Simulation summary

Ga-Zn-O in the amorphous phase (Ga:Zn at. ratio 1:2), O atom (neighbours Ga at 1.81 Å (which has 4 O), Zn at 1.90 Å (4 O), Zn at 1.93 Å (4 O); 3.19 Å from the defect) at an O vacancy holding one H (charge 0; as H on metal; the missing O was bonded to 2 Ga and 1 Zn; nearest metals Ga at 1.7 Å, Ga at 2.0 Å, Zn at 2.1 Å, Zn at 2.5 Å and Zn at 3.4 Å) / r2SCAN (remark: not checked against measurements; a learned potential made the glass; this form is never the stable one in HSE06) / A_iso(¹⁷O): -71.7 MHz / smallest-magnitude principal component of the oxygen-17 hyperfine interaction: -62.5 MHz / intermediate-magnitude ¹⁷O A-tensor principal component: -62.7 MHz / largest-magnitude ¹⁷O A-tensor principal component: -89.8 MHz